Calculated properties

| formula | symmetry | functional | electronic density of states near the Fermi level (within about 0.4 eV) [states/eV per atom] |
|---|---|---|---|
| MgNbPt2 | Cmmm | HSE | 0.292 |